Relaxed structures from a DFT study of dicobalt hexacarbonyl tert-butylacetylene adsorbed on fluorinated monoclinic HfO2(-111), with 18.3 F per nm²

They can include metastable forms and reference structures, such as a clean host or a free molecule. Learned potentials proposed many of the starting structures, and made any amorphous part.

A slab (C12Co2F48H10Hf36O54), relaxed in r2SCAN+rVV10 with the first 48 atoms held:
162
Lattice="11.8704 0 0 -4.9449 11.0328 0 0 0 35" pbc="T T F"
F 9.338 1.95 5.002
F 3.736 5.632 5
F -1.868 9.308 5
F 0.893 5.012 5.549
F 6.496 1.331 5.55
F 7.156 8.689 5.55
F 2.478 2.905 5.79
F 8.741 6.584 5.793
F 3.136 10.257 5.793
F -0.059 2.375 5.91
F 6.208 6.051 5.912
F 0.603 9.726 5.913
F 7.902 3.656 6.112
F 2.297 7.333 6.113
F -3.308 11.009 6.113
F 10.588 0.273 6.436
F 4.982 3.952 6.436
F -0.624 7.63 6.437
O 4.238 0.622 6.831
Hf 9.644 2.478 6.787
O -1.368 4.301 6.831
Hf 4.039 6.155 6.787
O 4.898 7.978 6.832
Hf -1.566 9.832 6.787
Hf 6.326 0.195 7.047
Hf 0.721 3.875 7.045
Hf 6.986 7.552 7.046
Hf 3.796 2.488 7.232
Hf -1.809 6.166 7.234
Hf 4.457 9.844 7.234
F 8.348 0.873 7.5
F 2.743 4.551 7.499
F -2.862 8.229 7.502
Hf 0.484 0.349 7.714
Hf 6.749 4.027 7.713
Hf 1.143 7.705 7.713
F 1.806 2.053 7.871
O 5.873 2.157 7.941
F 8.072 5.729 7.873
O 0.267 5.835 7.941
F 2.467 9.407 7.875
O 6.533 9.512 7.942
O -0.677 2.062 8.205
O 5.588 5.74 8.205
O -0.017 9.419 8.206
O 8.494 3.226 8.455
O 2.889 6.904 8.455
O -2.716 10.583 8.455
O 3.814 2.908 9.167
O -1.793 6.596 9.168
O 4.473 10.268 9.187
O 6.612 0.204 9.498
O 0.995 3.88 9.47
O 7.256 7.568 9.485
O 0.208 0.25 9.819
O 6.477 3.923 9.816
O 0.871 7.607 9.814
Hf 5.508 1.971 10.091
Hf -0.106 5.65 10.086
Hf 6.156 9.336 10.116
O -1.399 4.098 10.247
O 4.211 0.421 10.266
Hf -0.292 2.314 10.293
Hf 5.973 5.991 10.29
O 4.868 7.776 10.282
Hf 0.371 9.67 10.296
O 9.634 1.686 10.539
Hf 8.533 3.474 10.509
O 4.023 5.359 10.52
Hf 2.923 7.141 10.505
O -1.575 9.043 10.535
Hf -2.68 10.826 10.513
Hf 8.362 0.125 10.749
Hf 2.74 3.805 10.702
Hf -2.864 7.488 10.713
O 1.76 1.851 10.979
O 8.018 5.535 10.972
O 2.428 9.197 10.989
O 1.632 5.575 11.328
O -3.959 9.264 11.343
O 7.253 1.899 11.356
O 4.433 2.87 11.626
O -1.175 6.533 11.635
O 5.087 10.212 11.701
O -0.249 2.6 12.34
O 5.991 6.216 12.344
O 0.408 9.923 12.347
O 2.643 0.059 12.611
O 8.922 3.763 12.589
O 3.282 7.352 12.602
O 2.369 3.628 12.839
O -3.237 7.289 12.841
F 0.158 0.081 12.931
F 6.437 3.726 12.938
F 0.817 7.402 12.937
O 3.018 10.954 12.889
Hf 1.484 1.772 13.075
Hf 7.752 5.442 13.076
Hf 2.147 9.102 13.069
F 5.465 1.239 13.296
F -0.113 4.912 13.327
F 6.18 8.538 13.314
Hf 4.436 3.284 13.572
Hf -1.17 6.952 13.582
Hf 7.515 1.901 13.71
Hf 1.926 5.584 13.706
Hf 5.129 10.645 13.671
O 9.602 1.501 13.843
Hf -3.661 9.247 13.752
O -1.568 8.832 13.908
Hf -1.418 3.318 14.021
O 4.005 5.153 13.963
Hf 4.861 6.972 14.02
Hf -0.745 10.664 14.034
F 3.933 9.099 14.322
F 3.221 1.845 14.382
F -2.367 5.494 14.388
F 0.311 2.095 14.681
F 6.602 5.809 14.687
F 1.003 9.468 14.69
F 8.321 3.356 14.891
F 2.699 7.045 14.902
F -2.804 10.698 14.932
F 5.734 2.908 15.022
F 0.145 6.574 15.034
F 6.625 10.133 14.969
F 7.238 0.791 15.209
F 1.737 4.45 15.219
F 8.123 8.05 15.226
F 4.56 0.208 15.802
F -1.107 3.795 15.822
F 5.16 7.492 15.823
O 4.59 11.018 16.09
H 2.404 8.468 16.39
C 4.292 10.548 17.112
H 3.008 5.764 17.343
O -0.962 8.788 17.334
C 2.499 8.694 17.432
O 6.318 1.515 17.936
C -0.045 9.173 17.899
H 0.677 6.219 18.132
C 6.318 0.404 18.189
C 3.374 5.794 18.371
H 4.415 6.115 18.359
Co 3.864 9.576 18.496
C 2.534 8.097 18.628
C 5.305 8.577 18.631
O 6.274 7.982 18.737
Co 1.426 9.715 18.674
H 3.336 4.782 18.779
C 1.045 6.221 19.16
C 2.497 6.723 19.227
H 0.999 5.198 19.538
H 0.385 6.842 19.768
C 3.981 10.412 20.055
C 1.022 9.724 20.418
C 2.982 6.727 20.675
H 4.022 7.053 20.737
O 4.058 10.972 21.048
H 2.913 5.722 21.094
H 2.377 7.394 21.291
O 0.726 9.692 21.519

A slab (C12Co2F48H10Hf36O54), relaxed in r2SCAN+rVV10 with the first 48 atoms held:
162
Lattice="11.8704 0 0 -4.9449 11.0328 0 0 0 35" pbc="T T F"
F 9.338 1.95 5.002
F 3.736 5.632 5
F -1.868 9.308 5
F 0.893 5.012 5.549
F 6.496 1.331 5.55
F 7.156 8.689 5.55
F 2.478 2.905 5.79
F 8.741 6.584 5.793
F 3.136 10.257 5.793
F -0.059 2.375 5.91
F 6.208 6.051 5.912
F 0.603 9.726 5.913
F 7.902 3.656 6.112
F 2.297 7.333 6.113
F -3.308 11.009 6.113
F 10.588 0.273 6.436
F 4.982 3.952 6.436
F -0.624 7.63 6.437
O 4.238 0.622 6.831
Hf 9.644 2.478 6.787
O -1.368 4.301 6.831
Hf 4.039 6.155 6.787
O 4.898 7.978 6.832
Hf -1.566 9.832 6.787
Hf 6.326 0.195 7.047
Hf 0.721 3.875 7.045
Hf 6.986 7.552 7.046
Hf 3.796 2.488 7.232
Hf -1.809 6.166 7.234
Hf 4.457 9.844 7.234
F 8.348 0.873 7.5
F 2.743 4.551 7.499
F -2.862 8.229 7.502
Hf 0.484 0.349 7.714
Hf 6.749 4.027 7.713
Hf 1.143 7.705 7.713
F 1.806 2.053 7.871
O 5.873 2.157 7.941
F 8.072 5.729 7.873
O 0.267 5.835 7.941
F 2.467 9.407 7.875
O 6.533 9.512 7.942
O -0.677 2.062 8.205
O 5.588 5.74 8.205
O -0.017 9.419 8.206
O 8.494 3.226 8.455
O 2.889 6.904 8.455
O -2.716 10.583 8.455
O 3.811 2.911 9.177
O -1.793 6.591 9.17
O 4.473 10.27 9.171
O 6.6 0.207 9.483
O 0.999 3.879 9.485
O 7.26 7.557 9.473
O 0.212 0.253 9.816
O 6.476 3.926 9.817
O 0.87 7.603 9.815
Hf 5.5 1.975 10.097
Hf -0.101 5.65 10.091
Hf 6.164 9.326 10.088
O 4.212 0.421 10.281
Hf -0.29 2.312 10.299
O -1.395 4.097 10.263
Hf 5.97 5.99 10.292
O 4.868 7.774 10.259
Hf 0.369 9.666 10.297
O 9.633 1.684 10.537
Hf 8.533 3.47 10.511
O 4.026 5.361 10.536
Hf 2.924 7.148 10.511
O -1.579 9.04 10.529
Hf -2.682 10.824 10.514
Hf 8.347 0.125 10.714
Hf 2.74 3.807 10.729
Hf -2.866 7.491 10.71
O 1.766 1.847 10.994
O 8.025 5.533 10.977
O 2.417 9.204 10.983
O 7.25 1.901 11.341
O 1.64 5.578 11.339
O -3.969 9.259 11.325
O -1.176 6.545 11.635
O 5.094 10.21 11.639
O 4.428 2.867 11.66
O -0.251 2.567 12.35
O 6.003 6.249 12.346
O 0.39 9.889 12.353
O 2.635 0.023 12.611
O 8.919 3.737 12.601
O 3.318 7.415 12.599
O -3.238 7.309 12.849
O 3.027 10.959 12.843
F 0.164 0.052 12.938
O 2.367 3.615 12.873
F 6.434 3.754 12.902
F 0.833 7.396 12.944
Hf 1.489 1.753 13.088
Hf 7.761 5.446 13.065
Hf 2.147 9.108 13.088
F 5.498 1.196 13.289
F -0.127 4.904 13.311
F 6.16 8.572 13.321
Hf 4.459 3.28 13.602
Hf -1.166 6.964 13.577
Hf 5.103 10.629 13.579
Hf 7.537 1.893 13.719
Hf 1.907 5.568 13.761
Hf -3.686 9.264 13.763
O 9.626 1.472 13.905
Hf -1.405 3.299 14.041
O 4.004 5.152 13.953
Hf 4.849 6.979 14.02
O -1.602 8.831 13.981
Hf -0.747 10.655 14.035
F 3.267 1.795 14.348
F -2.375 5.518 14.382
F 3.91 9.171 14.386
F 0.33 2.116 14.694
F 6.605 5.781 14.681
F 0.994 9.479 14.695
F 5.908 2.82 14.941
F 8.378 3.35 14.904
F 2.707 7.056 14.901
F -2.89 10.741 14.922
F 0.149 6.558 15.022
F 6.444 10.216 15.014
F 7.394 0.724 15.205
F 1.683 4.441 15.247
F 8.018 8.103 15.252
F 4.527 0.183 15.812
F -1.073 3.868 15.814
F 5.172 7.47 15.819
H 7.132 4.485 16.518
O 3.908 3.447 16.564
O 9.577 1.399 17.095
C 4.679 3.224 17.395
C 7.086 4.197 17.552
H 7.099 7.169 17.715
C 9.088 2.169 17.786
O 6.55 0.12 17.996
H 4.761 6.291 18.097
C 6.312 1.225 18.152
Co 5.962 2.933 18.523
C 9.667 4.582 18.743
O -1.328 5.314 18.697
Co 8.342 3.437 18.799
C 6.82 4.696 18.765
C 7.289 7.109 18.787
H 8.357 6.953 18.949
C 4.968 6.266 19.168
H 7.019 8.067 19.236
C 6.457 5.989 19.433
H 4.337 5.506 19.632
H 4.701 7.238 19.587
C 5.239 2.838 20.153
C 8.394 2.928 20.505
C 6.721 5.941 20.936
H 7.783 5.784 21.139
O 4.724 2.795 21.172
H 6.159 5.137 21.415
H 6.422 6.884 21.398
O 8.384 2.604 21.6
